Calculated properties

Task: estimate the HSE06 result for the As4 Cd1 In4 Se1(11-20) surface (space group R3m) (8.6 Å film).
Answer: calculated smallest valence-to-conduction band gap at the same k-point 1.487 eV

Task: estimate the vdW-DF2 result for a neutral strontium self-interstitial (Sr_i) in Mg2 O7 Sr1 Ti2 (space group Imm2) (24-atom cell, from the pure elements) (remark: doubtful: it includes the strain energy of another functional's geometry).
Answer: E_form 5.5 eV

Q: What does r2SCAN give for Dy1 Pd2 Sn1 (space group Fm-3m)?
A: The N(E) within ~0.4 eV of EF is 1.417 states/eV per atom, the spin polarization near the Fermi level is -67.14 % and the maximum atom-resolved spin moment is 4.835 Bohr magnetons.
When it is measured, the ordered moment is 6.7 μB (L2_1 (Heusler), for Dy).

Task: estimate the r2SCAN result for Ti substituting for Ni in NiTa2O6 (space group P42/mnm) (1 in 4).
Answer: total spin magnetic moment of the cell 6.003 Bohr magnetons and maximum atom-resolved spin moment 1.557 Bohr magnetons

Task: estimate the HSE06 result for the Fe1 Hf6 Ni1(100) surface (space group I4/mmm) (6.7 Å film) (remark: doubtful: it includes the strain energy of another functional's geometry).
Answer: E_surf 1.8 J m-2

Q: What does r2SCAN give for Cu1 S4 Zr2 (space group I41/amd)?
A: The N(E) within ~0.4 eV of EF is 0.377 states/eV per atom.

Q: What does HSE06 give for Mg1 Sc6 Sn1 (space group P-6m2)?
A: The calculated E_gap is 0.0 eV.

Q: What does r2SCAN+SOC give for Mg2 N1 Sn1 Y1 (space group P4/mmm)?
A: The N(E) within ~0.4 eV of EF is 0.064 states/eV per atom.

Task: estimate the r2SCAN result for the Ca3 In2 Mg3(10-10) surface (space group P-62m) (13.9 Å film).
Answer: mean distance to the closest neighbouring atom 3.154 angstrom, z_max − z_min of the slab's atomic positions 12.61 angstrom and shortest interatomic distance d_min 3.056 angstrom

Q: What does LDA give for the neutral copper vacancy (VCu) (site 1 of 2) in Ag1 Bi1 Cu2 F8 (space group I-4) (24-atom cell, from the pure elements) (remark: doubtful: it includes the strain energy of another functional's geometry)?
A: The E_form is 2.1 eV.

Task: estimate the rev-vdW-DF2 result for Cu1 O2 Sn1 (space group P4mm) (remark: doubtful: the cell and its end members may not have kept one structure).
Answer: ΔH_mix relative to SnO (P4/nmm) and CuO (P4/nmm) 42.02 meV atom⁻¹

Q: What does HSE06 give for scandium substituting for niobium (ScNb) in Nb3 Rh1 (space group Pm-3n) (1 in 24)?
A: The energy of substitution is 0.2 eV.